{"formula": "elementary step HCOOH* → HCOO* + H* on Cl-covered Mo(110) with 5.3 preadsorbed Cl atoms per nm²", "case": "slab cell with a surface area of 1.12 nm²", "xc": "harmonic transition-state theory on r2SCAN+rVV10//rev-vdW-DF2", "remark": "the same calculation in rev-vdW-DF2 missed its lab check on clean surfaces' barriers; the barrier may be too high, as the path starts above the reactants' lowest state; the layer rearranges into a higher form than its reference, and a lower one may exist; any barrier to entering the layer is left out", "base-10 logarithm of the reaction probability per incident gas molecule at 300 °C, if not blocked by the layer": 0.0}
{"formula": "dissociation of adsorbed CH3CH2OH into adsorbed CH3CHOH and H on CO-precovered Rh(111) (9.9 CO per nm²)", "case": "slab cell with a surface area of 1.01 nm²", "xc": "harmonic transition-state theory on r2SCAN+rVV10//rev-vdW-DF2", "remark": "the same calculation in rev-vdW-DF2 missed its lab check on clean surfaces' barriers; the barrier may be too high, as the path starts above the reactants' lowest state; the barrier may be too low, as DFT didn't follow the whole path; any barrier to entering the layer is left out; the slab's lower magnetic state isn't used", "base-10 logarithm of the reaction probability per incident gas molecule at 300 °C, if not blocked by the layer": -1.4}
{"formula": "elementary step RuO2* → RuO* + O* on I-covered Ru(0001) with 5.9 preadsorbed I atoms per nm²", "case": "slab cell with a surface area of 1.02 nm²", "xc": "harmonic transition-state theory on r2SCAN+rVV10//rev-vdW-DF2", "remark": "the same calculation in rev-vdW-DF2 missed its lab check on clean surfaces' barriers; the barrier may be too high, as the path starts above the reactants' lowest state; any barrier to entering the layer is left out", "base-10 logarithm of the reaction probability per incident gas molecule at 300 °C, if not blocked by the layer": 0.0}